Computed values

Compound  Space group  Functional  Remark  Result  lab value
titanium oxydifluoride  R-3  DFT-PBEsol  -  calculated min. direct gap 3.06 eV  -
NaSiO2(OH)  P1  DFT-HSE06  -  calculated min. direct gap 6.61 eV  -
Ca6HfO8  Fm-3m  DFT-HSE06  -  calculated min. direct gap 5.85 eV; mass per unit volume 4.19 g/cm^3; energy above the convex hull of competing phases 3 meV per atom  -
α-TiNI  Pmmn  HSE06+D3  -  calculated min. direct gap 0.48 eV; mass per unit volume 5.31 g/cm^3  -
thortveitite-type Mn2P2O7  C2/m  DFT-r2SCAN  -  calculated min. direct gap 3.40 eV  -
double perovskite Cs2CuInBr6  -  DFT-HSE06  -  calculated min. direct gap 0.46 eV  -
rubidium chloride  Pm-3m  DFT-HSE06  -  calculated min. direct gap 6.59 eV  RbCl (Fm-3m): band gap 8.3 eV
FrAlHBr3  Pnma  HSE06+D3  -  calculated min. direct gap 6.38 eV; mass per unit volume 4.09 g/cm^3  -
BaCrSi2O6  I4/mmm  DFT-HSE06  -  calculated min. direct gap 4.18 eV  -
Sr2CrVN5  Cc  DFT-r2SCAN  -  calculated min. direct gap 0.50 eV  -
BaSrDyNbO6  F-43m  DFT-HSE06  4f levels left out  calculated min. direct gap 4.55 eV  -
AuTiF5  C2  DFT-r2SCAN  -  calculated min. direct gap 1.46 eV  -